Calculated properties

B3LYP-D4/C-PCM gives the second intermediate in the aqueous cleavage of the B-N bond of B(OH)2-NHB(NH2)2 (a cluster model of boron nitride) by water (3 further explicit waters, in pure water, associative path; at this point: adduct) a B–N(leaving group) distance of 1.637 angstrom.
PBE0-D3(BJ) predicts that gaseous B(NCO)3 has a B-N bond length (central atom to ligand) of 1.424 angstrom, an IAO atomic charge at the B centre of 0.55 e and a net Bader charge on the B center of 2.33 e.